At the DFT (LDA) level, polar orthorhombic (Pca21) Hf0.5Zr0.5O2 ((001) film at -1% biaxial strain, one quasi-random Hf16Zr16O64 cell, single domain, axis 1 the long one and 3 along the polarization as counted from fluorite) (remark: not checked against measurements) shows an elastic tensor component C11 of 451 GPa, an elastic tensor component C22 of 412 GPa, an elastic tensor component C33 of 407 GPa, an elastic tensor component C23 of 147 GPa, an elastic tensor component C13 of 146 GPa and an elastic tensor component C12 of 195 GPa.

According to DFT (LDA), polar o-HfO₂ with 6.25% of the cations replaced by Sr, placed by filling adjacent cation planes normal to its b axis in turn, and 3.12% of the O sites vacant for compensation (stress-free, Hf30Sr2O62 cell, single domain, axis 1 the long one and 3 along the polarization as counted from fluorite) (remark: not checked against measurements) has an elastic tensor component C11 of 370 GPa, an elastic tensor component C22 of 369 GPa, an elastic tensor component C33 of 386 GPa, an elastic tensor component C23 of 133 GPa, an elastic tensor component C13 of 122 GPa and an elastic tensor component C12 of 149 GPa.

At the DFT (r2SCAN) level, Be and Si co-doped wurtzite AlN (4.17% and 4.17% of cation sites, respectively) (stress-free, one quasi-random Al44Be2Si2N48 cell, single domain) (remark: not checked against measurements) shows an elastic tensor component C11 of 408 GPa, an elastic tensor component C12 of 137 GPa, an elastic tensor component C13 of 104 GPa, an elastic tensor component C33 of 386 GPa and an elastic tensor component C44 of 124 GPa.

At the DFT (PBEsol) level, wurtzite GaN containing 8.33 at.% lanthanum relative to total cations ((0001) film at 0% biaxial strain, one quasi-random Ga44La4N48 cell, single domain) (remark: not checked against measurements) shows an elastic tensor component C11 of 288 GPa, an elastic tensor component C12 of 124 GPa, an elastic tensor component C13 of 100 GPa, an elastic tensor component C33 of 316 GPa and an elastic tensor component C44 of 75 GPa.

According to DFT (LDA), wurtzite Al0.75Sc0.25N with C on 2.08% of the anion sites and O on 2.08% of the anion sites (stress-free, one quasi-random Al36Sc12CN46O cell, single domain) (remark: not checked against measurements) has an elastic tensor component C11 of 328 GPa, an elastic tensor component C12 of 159 GPa, an elastic tensor component C13 of 135 GPa, an elastic tensor component C33 of 222 GPa and an elastic tensor component C44 of 105 GPa.

According to DFT (r2SCAN), polar orthorhombic (Pca21) ZrO2 with Al on 6.25% of the cation sites and Ta on 6.25% of the cation sites ((001) film at 0% biaxial strain, one quasi-random Zr28Al2Ta2O64 cell, single domain, axis 1 the long one and 3 along the polarization as counted from fluorite) (remark: not checked against measurements) has an elastic tensor component C11 of 284 GPa, an elastic tensor component C22 of 372 GPa, an elastic tensor component C33 of 382 GPa, an elastic tensor component C23 of 127 GPa, an elastic tensor component C13 of 82 GPa and an elastic tensor component C12 of 104 GPa.

According to DFT (r2SCAN), gallium-doped Hf₀.₅Zr₀.₅O₂ in the polar Pca2_1 phase, Ga on 6.25% of cation sites with compensating V_O on 1.56% of O sites ((111) film at -1% biaxial strain, one quasi-random Hf15Zr15Ga2O63 cell, single domain, axis 1 the long one and 3 along the polarization as counted from fluorite) (remark: not checked against measurements) has an elastic tensor component C11 of 339 GPa, an elastic tensor component C22 of 397 GPa, an elastic tensor component C33 of 403 GPa, an elastic tensor component C23 of 134 GPa, an elastic tensor component C13 of 106 GPa and an elastic tensor component C12 of 134 GPa.

According to DFT (LDA), Ca and Ti co-doped wurtzite Al₀.₆₇Sc₀.₃₃N (2.08% and 2.08% of cation sites, respectively) (stress-free, one quasi-random Al30Sc16TiCaN48 cell, single domain) (remark: not checked against measurements) has an elastic tensor component C11 of 300 GPa, an elastic tensor component C12 of 158 GPa, an elastic tensor component C13 of 141 GPa, an elastic tensor component C33 of 174 GPa and an elastic tensor component C44 of 101 GPa.

At the DFT (r2SCAN) level, polar orthorhombic (Pca21) HfO2 with Mg on 6.25% of the cation sites and compensating vacancies on 3.12% of the O sites ((001) film at 0% biaxial strain, one quasi-random Hf30Mg2O62 cell, single domain, axis 1 the long one and 3 along the polarization as counted from fluorite) (remark: not checked against measurements) shows an elastic tensor component C11 of 358 GPa, an elastic tensor component C22 of 390 GPa, an elastic tensor component C33 of 403 GPa, an elastic tensor component C23 of 130 GPa, an elastic tensor component C13 of 106 GPa and an elastic tensor component C12 of 138 GPa.

According to DFT (PBEsol), Ca/W co-substituted Pca2₁ ZrO₂ (Ca on 6.25% of cation sites, W on 6.25% of cation sites) (stress-free, one quasi-random Zr28Ca2W2O64 cell, single domain, axis 1 the long one and 3 along the polarization as counted from fluorite) (remark: not checked against measurements) has an elastic tensor component C11 of 326 GPa, an elastic tensor component C22 of 351 GPa, an elastic tensor component C33 of 342 GPa, an elastic tensor component C23 of 118 GPa, an elastic tensor component C13 of 101 GPa and an elastic tensor component C12 of 128 GPa.

According to DFT (LDA), Na and Al co-doped wurtzite ZnO (4.17% and 4.17% of cation sites, respectively) (stress-free, one quasi-random Zn44Na2Al2O48 cell, single domain) (remark: not checked against measurements) has an elastic tensor component C11 of 214 GPa, an elastic tensor component C12 of 133 GPa, an elastic tensor component C13 of 118 GPa, an elastic tensor component C33 of 227 GPa and an elastic tensor component C44 of 38 GPa.

According to DFT (r2SCAN), wurtzite ZnO containing 33.3 at.% magnesium relative to total cations ((0001) film at 0% biaxial strain, one quasi-random Zn32Mg16O48 cell, single domain) (remark: not checked against measurements) has an elastic tensor component C11 of 207 GPa, an elastic tensor component C12 of 119 GPa, an elastic tensor component C13 of 106 GPa, an elastic tensor component C33 of 197 GPa and an elastic tensor component C44 of 44 GPa.